Computed values

- HfGeO4 (Cmmm): PBEsol lowest Γ-point phonon frequency excluding acoustic modes (imaginary reported as negative) 132.0 1/cm, average high-frequency dielectric constant 4.688, orientationally averaged refractive index in the long-wavelength limit 2.165
- Ti2Nb2IrCu (P4/mmm): PBEsol lowest Γ-point phonon frequency excluding acoustic modes (imaginary reported as negative) 95.10 1/cm
- titanium niobium nitride (TiNbN) (P4/nmm): PBEsol lowest Γ-point phonon frequency excluding acoustic modes (imaginary reported as negative) 126.2 1/cm
- B$_{2}$Al$_{5}$As$_{4}$P$_{3}$ (R3m): PET-OMat-S (machine-learned potential) lowest Γ-point phonon frequency excluding acoustic modes (imaginary reported as negative) 45.89 1/cm
- KSrGeO3F (P-6m2): SevenNet-0 (machine-learned potential) lowest Γ-point phonon frequency excluding acoustic modes (imaginary reported as negative) -138.4 1/cm
- silver lead arsenide (AgPb$_{2}$As$_{3}$) (Cc): PET-OMat-S (machine-learned potential) lowest Γ-point phonon frequency excluding acoustic modes (imaginary reported as negative) 24.89 1/cm
- intermetallic Rh$_{7}$Li (Fm-3m): HSE12s lowest Γ-point phonon frequency excluding acoustic modes (imaginary reported as negative) 130.1 1/cm
- ScGa2N3 (Amm2): MACE-MPA-0 (machine-learned potential) lowest Γ-point phonon frequency excluding acoustic modes (imaginary reported as negative) -240.6 1/cm
- hafnium tantalum nitride (Hf$_{4}$TaN$_{4}$) (I4/m): PBEsol lowest Γ-point phonon frequency excluding acoustic modes (imaginary reported as negative) 129.4 1/cm
- intermetallic YRuZn$_{4}$ (F-43m): PET-OMAD-S (machine-learned potential) lowest Γ-point phonon frequency excluding acoustic modes (imaginary reported as negative) 91.45 1/cm
- scandium titanium nitride (ScTi$_{3}$N$_{4}$) (P6$_{3}$/mmc): PBEsol lowest Γ-point phonon frequency excluding acoustic modes (imaginary reported as negative) 88.35 1/cm
- intermetallic CoPt$_{2}$Cu (P4/mmm): EAM (force field) lowest Γ-point phonon frequency excluding acoustic modes (imaginary reported as negative) 79.35 1/cm
- thallium vanadium nitride (TlVN$_{2}$) (Fd-3m): SG4 lowest Γ-point phonon frequency excluding acoustic modes (imaginary reported as negative) -154.1 1/cm, refractive index difference n$_{e}$ − n$_{o}$ 0.000
- Pb$_{4}$SSe$_{2}$Te (F222): PET-OMAD-S (machine-learned potential) lowest Γ-point phonon frequency excluding acoustic modes (imaginary reported as negative) -49.78 1/cm
- intermetallic MnFe$_{7}$ (I4/mmm): PET-OMat-S (machine-learned potential) lowest Γ-point phonon frequency excluding acoustic modes (imaginary reported as negative) 194.0 1/cm
- SiP2O7 (P63/m), +2% biaxial strain in the (0001) plane: PBEsol lowest Γ-point phonon frequency excluding acoustic modes (imaginary reported as negative) 83.68 1/cm, average high-frequency dielectric constant 2.592, orientationally averaged refractive index in the long-wavelength limit 1.610, refractive index difference n$_{e}$ − n$_{o}$ -0.006